Compound	Symmetry	System	Method	Computed Eg (direct) [eV]
trigonal Mo2SSe3	P3m1, no. 156	-1.5% equibiaxial strain in (0001)	HSE06@PBE	1.773